Computed values

cubic TiAlPbLaO6 (F-43m), +3% [001] uniaxial strain by HSEsol -> theoretical band gap 3.67 eV